DFT results

With DFT-r2SCAN, we obtain for BiRu2O6 [P-31m] (+1% (0001) biaxial strain) an ε_⊥ (normal to the (0001) plane) of -1.592 %.